Calculated properties

DFT (r2SCAN) gives Ba₂IrO₅ (space group Pnma) a mass density of 7.53 g/cm3, an energy above the lowest-energy combination of other phases of -19 meV atom⁻¹ and a cohesive energy per atom of 5.24 eV per atom.

DFT (r2SCAN) gives a neutral Cu monovacancy (V_Cu) in ordered CuInTe₀.₅S₁.₅ (space group C2) (copper-rich environment) an energy of formation of 0.5 eV.

derived from a search for surface states (r2SCAN+rVV10) gives zinc-blende InP (space group F-43m) a semilocal Eg(surface)/Eg(bulk) of 100 %.

DFT (r2SCAN) gives Ta₂Ir₃B₅ (space group C2/m) a ΔEf of -0.3 eV per atom.

DFT (r2SCAN) gives the (112) surface plane of La₃Au₄In₇ (space group C2/m) (remark: on (112), N next to In and La, H to Au and La) an E_ads(dissociated NH₃, adjacent fragments, r2SCAN) of -0.47 eV.

DFT (r2SCAN) predicts that the (10-14) surface plane of LaZrN₂ (space group R-3m) (remark: on (10−14), O next to La and Zr, H to N) has an E_ads(dissociated H₂O, adjacent fragments, r2SCAN) of -1.63 eV.

DFT-PBEsol gives the (20-21) surface plane of Ti₃SiN₂ (space group P6₃/mmc) a specific surface energy of 1.9 J/m^2.

DFT (r2SCAN) predicts that Ag₄Cu₈AuP₃S₁₆ (space group P1) has a net spin moment of 0.0 Bohr magnetons per atom.